DFT results

1. SiO2 on biaxially strained Si0.75Ge0.25(110) (in-plane lattice constant of Si), Si dangling bond (backed by three Si, a centre of the Pb family) with added F near the interface, 1.0 Å from interface 1 on the Si0.75Ge0.25 side: HSE06 hybrid DFT (remark: one site in one model; shallow levels aren't counted; a lower structure may be missing) defect charge q stable over the whole Si0.75Ge0.25 bandgap 0.00 e
2. Si vacancy near the interface of HfO2/SiO2 on Si0.75Ge0.25(001) strained to Si, 7.3 Å into the Si0.75Ge0.25 from interface 1, the upper (001) face of Si0.75Ge0.25 against SiO2, at a site bonded to 2 Ge + 2 Si: TASK (remark: one site in one model; shallow levels aren't counted; a charge may be bound only by the small cell) defect charge q stable over the whole Si0.75Ge0.25 bandgap -4 e